Computed values

wurtzite BeO [P63mc], Zn on Be's site / r²SCAN with HSE06 band edges + a polaron self-interaction correction (remark: not converged with the cell's size; the host's gap may be too narrow) / (+/0) CTL above the VBM: 0.91 eV / (+/0) CTL below the CBM: 8.66 eV
bare (110) face of RuAl, Si atom (bonded to 2 H, and to 2 Ru of the surface) of intact adsorbed SiH2, 1.00 nm⁻² coverage / RPBE ΔSCF on r²SCAN+rVV10 geometries (remark: not checked against measurements; at best metastable, as a reacted form is lower) / Si 2p3/2 CLS relative to Si coordinated to 2 H in an isolated SiH2 molecule, with the pre-adsorption surface work function added: -4.94 eV
amorphous 1:2:1 indium-gallium-zinc oxide, In atom (neighbours O at 2.00, 2.10, 2.16, 2.17 and 2.27 Å; nearest metal Zn at 3.10 Å; 4.78 Å from the defect) at an O vacancy holding one H (charge 0; as H on metal; the missing O was bonded to 1 In and 2 Ga; nearest metals Ga at 1.9 Å, Ga at 1.9 Å, Zn at 3.0 Å, Ga at 3.1 Å and Ga at 3.2 Å) / r²SCAN (remark: not checked against measurements; a learned potential made the glass; this method's Ga and In couplings were 30 to 70% too small in two measured radicals; the isotropic part lacks core polarization; this form is never the stable one in HSE06) / isotropic part of the ¹¹⁵In hyperfine tensor: 293 MHz / smallest-magnitude eigenvalue of the In-115 hyperfine matrix: 286 MHz / principal hyperfine parameter Aii of ¹¹⁵In (second largest in magnitude): 286 MHz / largest-magnitude eigenvalue of the In-115 hyperfine matrix: 307 MHz
gaseous BMe(OMe)2, name: dimethoxy(methyl)borane / ωB97M-V//ωB97X-D3(BJ) / O 2p contribution to the hole orbital after ionisation without geometry relaxation: 77 % / H 1s contribution to the hole orbital after ionisation without geometry relaxation: 15 % / C 2p contribution to the hole orbital after ionisation without geometry relaxation: 7 % / RMS radius of the vertically ionized orbital: 1.8 Å
InGaZnO4 (amorphous, quench rate = 3 K/ps), In atom (bonded to 5 O; 3.72 Å from the defect) at an O vacancy (charge 0; the missing O was bonded to 1 In and 2 Ga; nearest metals Ga at 1.5 Å, Ga at 1.7 Å, In at 2.4 Å, In at 3.2 Å and Ga at 3.6 Å) / LAK on r²SCAN geometries (remark: such values missed their lab check, which had only other elements; a learned potential made the glass; the sign means little, as η is near 1) / indium-115 quadrupolar coupling C_Q: 236 MHz
amorphous sp²-BN, one Ar atom / transition-state theory on rev-vdW-DF2 on r²SCAN+rVV10 geometries (remark: not checked against measurements; the glass is a bond-switching model; uncertain by an order of magnitude or more; a real film may be far more permeable; in some cells counted from a lower form of the glass, or one of the path's saddles is unconfirmed, so the barrier may be too low) / base-10 logarithm of the dilute-gas permeability P in mol/(m s Pa) at 25 °C, median across 5 cells: -71.0 / base-10 logarithm of the dilute-gas permeability P in mol/(m s Pa) at 200 °C, median across 5 cells: -50.0 / base-10 logarithm of the dilute-gas permeability P in mol/(m s Pa) at 400 °C, median across 5 cells: -39.3
S substituting for Si at the coincidence interface of Pnma NiSi(010) with two sheets of graphene, substituting on the most compressed Si site, one solute atom per 1.13 nm², matched at 4:21 surface cells, rotated by 12.6°, graphene strained by 2.4% and 1% / r²SCAN+rVV10 (remark: not checked against measurements; an idealized interface, with no sites tried inside the graphene) / E_seg vs. substitutional solute in bulk NiSi (E_seg < 0: segregation favored): -0.02 eV
an isolated pair of neutral Cs and La atoms, lowest electronic state found, head-on collision, by centre-of-mass energy / scalar-relativistic r²SCAN (remark: not checked against measurements; r2SCAN's free La atom has a configuration that isn't the lowest in CCSD(T)) / distance of closest approach at 1 eV: 2.584 Å / distance of closest approach at 3 eV: 2.360 Å / distance of closest approach at 10 eV: 2.050 Å / distance of closest approach at 30 eV: 1.729 Å / distance of closest approach at 100 eV: 1.366 Å
substitutional Al on the Sn site in freestanding 1T-SnSe2 monolayer / rev-vdW-DF2 (remark: a carrier spreads over the cell; one charge is never the lowest in HSE06 (negative U); such values missed their lab check) / (+/0) CTL above the VBM: 0.29 eV / (+/0) CTL below the CBM: 0.43 eV / ε(+1/0) vs. vacuum: -5.89 eV / (0/−) CTL above the VBM: 0.32 eV / (0/−) CTL below the CBM: 0.39 eV / ε(0/-1) vs. vacuum: -5.85 eV
trigonal BaSi2 [P-3m1], cell and coordinates from the r²SCAN meta-GGA / HSE06 + Boltzmann transport with a constant mean free path (remark: the same calculation in r2SCAN missed its lab check) / Hall carrier density at 295 K from the absolute value of the average Hall coefficient: 2.40 ×10²² cm⁻³ / Hall mobility at 295 K divided by the mean free path in nm: 0.812 cm2/V·s
Ge(001)-(2×1):H surface, band of the antisymmetric Ge-H stretch of GeH2 bonded to two Ge (2 modes per cell) at the reacting site before the step H* + H* → H2(g) (with both atoms from the first of two neighbouring top atoms that aren't dimerised (GeH-H and GeH-H); each site atom also has an outer H), cell area 2.6 nm² / r²SCAN+rVV10 / ω_harm (lowest mode of the band): 2097 cm-1 / ν̃_harm of the band's highest-wavenumber component: 2111 cm-1 / harmonic IR band position for out-of-plane polarization: 2111 cm-1 / harmonic frequency for in-plane polarization: 2097 cm-1
adsorbed-state dissociation Al(CH3CH(CH2)CH3)F2* → AlF2* + CH3CH(CH2)CH3* on RhAl(110) terminated by both Al and Rh / rev-vdW-DF2 / Al-C separation at the saddle point for the dissociating bond: 2.93 Å / TS imaginary mode frequency with a frozen slab (absolute value): 62 cm-1 / Q_ads^TS (Bader, net): 0.05 e / ZPE correction to the forward barrier: -0.04 eV